DFT results

According to PBE+D3(BJ), a sheet of monoclinic Mo3SSe5 (#8) (3-layer stack) (remark: doubtful) has an ionization potential of 4.55 eV.

At the GGA-PBEsol level, a rhombohedral ordered CdS0.5Se0.5(11-20) slab (#166) (7.9-Å-thick slab) shows an ionization potential of 5.27 eV.